First-principles data

* rubidium hexafluorosilicate (Rb$_2$SiF$_6$) (Fm$\bar{3}$m, no. 225), (110) slab, 8.9 Å thick film: optB88-vdW E$_{vac}$ − E$_{CBM}$ 1.26 eV
* MgGe$_2$I$_6$ (C2/m, no. 12), free-standing 2D crystal, N = 2 layers: vdW-DF2 E$_{vac}$ − E$_{CBM}$ 3.42 eV
* GaS$_2$ (P$\bar{1}$, no. 2), free-standing 2D crystal, N = 3 layers: MGGAC E$_{vac}$ − E$_{CBM}$ 3.62 eV
* ordered W$_{0.2}$Mo$_{0.8}$S$_{0.8}$Se$_{1.2}$, substitutional Te on the Se site (Te$_{\mathrm{Se}}$) (site 1 of 6) in a sheet, 1 in every 12 substituted: DFT (LDA) (remark: doubtful) E$_{vac}$ − E$_{CBM}$ 4.35 eV